Computed values

Within PBEsol ΔSCF on r2SCAN+rVV10 geometries, a Cl atom (bonded to Si; Cl-Si 2.20 Å) of intact adsorbed Si2Cl6 on bare β-Si3N4 (0001) surface (adsorbed at an areal density of 0.67/nm²) (remark: its lab check passed, but had no case like this; the surface is metastable, as it has a lower form; partly dissociated, with a bond stretched by over 18%; at best metastable, as a reacted form is lower) is found to have an EB(Cl 2p3/2) (adsorbate-free surface E_vac = 0, calibrated to one experimental line) of 203.71 eV. A Cl atom (in C2H6ClSi; bonded to Si; accepting an H bond from O) of reacted SiMe2Cl2 (split into C2H6ClSi (on O) and Cl (on Hf)) on a-HfO2 (6.7 OH/nm²) (adsorbed at an areal density of 0.84/nm²) was studied in PBEsol ΔSCF on r2SCAN+rVV10 geometries (remark: its lab check passed, but had no case like this; one small patch, and a learned potential made the glass; other products may be lower), where its EB(Cl 2p3/2) (adsorbate-free surface E_vac = 0, calibrated to one experimental line) equals 204.24 eV. Within RPBE ΔSCF on r2SCAN+rVV10 geometries, a Cl atom (bonded to 3 Ir of the surface) of the adsorbed product of the step MoCl5 → MoCl4* + Cl* on uncovered (111) face of iridium (adsorbed at an areal density of 0.98/nm²) (remark: its lab check passed, but had no case like this; the product may have lower forms) is found to have a Cl 2p3/2 binding energy (referenced to the Fermi level, calibrated to one measured line) of 198.75 eV. A Cl atom (bonded to Zr; one of 4 alike) of intact adsorbed ZrCl4 on F/Si(100)-(2×1) (1 ML, one F per dimer atom) (adsorbed at an areal density of 0.85/nm²) was studied in HSE06 ΔSCF on r2SCAN+rVV10 geometries (remark: its lab check passed, but had no case like this; at best metastable, as a reacted form is lower), where its EB(Cl 2p3/2) (adsorbate-free surface E_vac = 0, calibrated to one experimental line) equals 204.90 eV. A Cl atom (in ClOV; bonded to V) of the adsorbed product of the step O-VOCl2* + H → O-VOCl* + HCl (earlier: VOCl3 binds at O-H and loses Cl as HCl) on OH-terminated α-cristobalite SiO2(101) bearing 4.9 single Si–OH groups per square nanometer (adsorbed at an areal density of 0.61/nm²) was studied in PBEsol ΔSCF on r2SCAN+rVV10 geometries (remark: its lab check passed, but had no case like this; the product may have lower forms), where its EB(Cl 2p3/2) (adsorbate-free surface E_vac = 0, calibrated to one experimental line) equals 204.49 eV. A Cl atom (bonded to Ti, and to Al of the surface; one of 2 alike) of intact adsorbed TiCl4 on F/AlN(0001) at θ = 0.75 F per surface Al (adsorbed at an areal density of 1.00/nm²) was studied in PBEsol ΔSCF on r2SCAN+rVV10 geometries (remark: its lab check passed, but had no case like this; the slab has an unscreened polarization field; the slab's own field lowers the top's lines by roughly 0.55 eV against the substrate's; a bond of the surface opens), where its EB(Cl 2p3/2) (adsorbate-free surface E_vac = 0, calibrated to one experimental line) equals 205.50 eV. Within HSE06 ΔSCF on r2SCAN+rVV10 geometries, a Cl atom (bonded to Al, and to Si of the surface) of intact adsorbed AlCl3 on bare Si0.5Ge0.5(100), with buckled dimers (p(2×2)) (coverage 0.82 per nm²) (remark: its lab check passed, but had no case like this; one random arrangement of the alloy) is found to have an EB(Cl 2p3/2) (adsorbate-free surface E_vac = 0, calibrated to one experimental line) of 204.57 eV. Within HSE06 ΔSCF on r2SCAN+rVV10 geometries, a Cl atom (in ClH2Si; bonded to Si) of reacted SiH2Cl2 (split into ClH2Si (on O) and Cl (on Zn)) on hydroxylated wurtzite ZnO(0001), with 5.6 bridging OH per nm² (coverage 0.92 per nm²) (remark: its lab check passed, but had no case like this; the slab has an unscreened polarization field; the slab's own field lowers the top's lines by roughly 0.2 eV against the substrate's; other products may be lower) is found to have an EB(Cl 2p3/2) (adsorbate-free surface E_vac = 0, calibrated to one experimental line) of 203.13 eV. Within HSE06 ΔSCF on r2SCAN+rVV10 geometries, a Cl atom (bonded to Al; accepting an H bond from O; Cl-Al 2.15 Å; one of 2 alike) of intact adsorbed Al2Cl6 on hydroxylated α-Al2O3(0001), with 15.3 bridging OH per nm² (coverage 0.73 per nm²) (remark: its lab check passed, but had no case like this; partly dissociated, with a bond stretched by over 18%) is found to have an EB(Cl 2p3/2) (adsorbate-free surface E_vac = 0, calibrated to one experimental line) of 202.69 eV. Within r2SCAN ΔSCF on r2SCAN+rVV10 geometries, a Cl atom (in Cl4Si2; bonded to Si; one of 4 alike) of reacted Si2Cl6 (split into Cl4Si2 (on O) and 2 × Cl (on Ga)) on bare β-Ga2O3 (010) surface (adsorbed at an areal density of 0.73/nm²) (remark: its lab check passed, but had no case like this; the surface is metastable, as it has a lower form; other products may be lower) is found to have an EB(Cl 2p3/2) (adsorbate-free surface E_vac = 0, calibrated to one experimental line) of 204.99 eV.